When the bimolecular gas-phase exchange PtF6 + BCl3 → PtClF5 + BCl2F is calculated with transition-state theory with Eckart tunneling on ωB97M-V//ωB97X-D3(BJ) (remark: not checked against measurements; in ωB97M-V at 300 °C it's limited by collisions, so only an upper bound; overstated, as the saddle lies below the reactants; strong spin-orbit coupling is left out), the log10(k∞/cm³ molecule⁻¹ s⁻¹) at 100 °C is -9.6, the log10(k∞/cm³ molecule⁻¹ s⁻¹) at 200 °C is -9.6, the log10(k∞/cm³ molecule⁻¹ s⁻¹) at 300 °C is -9.5 and the log10(k∞/cm³ molecule⁻¹ s⁻¹) at 400 °C is -9.5.